Compound & Symmetry & Theory & Largest atomic magnetic moment [Bohr magnetons] & J_s [T] & Energy of the lowest non-ferromagnetic order relative to the ferromagnetic state [meV per magnetic atom] \\
\hline
RbFe(S2O3)2 & C2/m & r2SCAN+U & 3.93 & 0.00 & -12 \\